{"formula": "CdZn6Se3Te4", "sg": "#160", "case": "+3% (0001) biaxial strain, out-of-plane dimension fixed", "xc": "PBEsol", "strain energy per atom [meV per atom]": 16.10, "mean biaxial stress (tension positive) [GPa]": 3.204}
{"formula": "FeCoC2O6", "sg": "#148", "case": "(0001) in-plane biaxial strain of -2.4%", "xc": "PBEsol", "density of electronic states g(E) within roughly 0.2 eV on either side of the Fermi level [states/eV per atom]": 0.778, "spin polarisation near the Fermi level [%]": -99.96, "highest spin moment of any atom [μB]": 3.437}
{"formula": "ScVAs2", "sg": "#166", "case": "(0001) in-plane biaxial strain of +0.8%", "xc": "PET-OMat-S (machine-learned potential)", "volume per atom [Å3/atom]": 18.3}
{"formula": "In5Ga3P3Sb5", "sg": "#6", "xc": "r²SCAN", "volume per atom [Å3/atom]": 29.1}
{"formula": "In2GaAlO6", "sg": "P-6m2", "case": "+2.4% biaxial strain in the (0001) plane", "xc": "PBE+D3(BJ)", "theoretical energy band gap [eV]": 1.38}
{"formula": "In2GaSb3", "sg": "#119", "xc": "LDA", "remark": "without LO-TO splitting", "highest-frequency Γ mode without LO–TO splitting [1/cm]": 206}
{"formula": "CoAg", "sg": "#166", "xc": "r²SCAN", "total magnetic moment per atom [μB/atom]": 0.93}
{"formula": "CdHgSe2", "sg": "#160", "case": "(0001) in-plane biaxial strain of -3%", "xc": "PBE+D3(BJ)", "strain energy per atom [meV per atom]": 13.25, "mean biaxial stress (tension positive) [GPa]": -2.360}
{"formula": "CdMnTe2", "sg": "P-3m1", "case": "-2% uniaxial strain along [0001]", "xc": "LDA", "remark": "doubtful", "density of electronic states g(E) within roughly 0.2 eV on either side of the Fermi level [states/eV per atom]": 0.730}
{"formula": "ZnMnTe2", "sg": "#47", "xc": "optB88-vdW", "volume per atom [Å3/atom]": 23.9}
{"formula": "Pb4SnSe5", "sg": "#139", "case": "(001) in-plane biaxial strain of -2%", "xc": "LAK", "theoretical lowest direct bandgap [eV]": 0.581}
{"formula": "V2Cd10Al3", "sg": "#58", "xc": "PBE", "highest spin moment of any atom [μB]": 2.130}